First-principles data

When Nb3TaSc4O16 [C2] is calculated with r2SCAN, the average distance between Ta and its 6 nearest neighbours is 2.013 angstrom and the average distance between Nb and its 6 nearest neighbours is 2.018 angstrom.